| compound | functional | remark | result |
|---|---|---|---|
| vertical MoO₃/MoSe₂ heterostructure of monolayers | r²SCAN+rVV10 | unreliable, as it has next to no gap | binding energy 12.3 meV/Å²; spacing 3.01 Å |
| vertical BiTeI/HfSeS heterostructure of monolayers | r²SCAN+rVV10 | - | binding energy 11.7 meV/Å²; spacing 3.51 Å; interface dipole -0.0435 eV |
| vertical TiNBr/GeS heterostructure of monolayers | r²SCAN+rVV10 | unreliable, as it has next to no gap | binding energy 13.5 meV/Å²; spacing 3.36 Å; interface dipole 0.279 eV |
| vertical SnSe₂/MoSi₂N₄ heterostructure of monolayers | r²SCAN+rVV10 | - | binding energy 15.9 meV/Å²; spacing 3.43 Å; interface dipole 0.121 eV |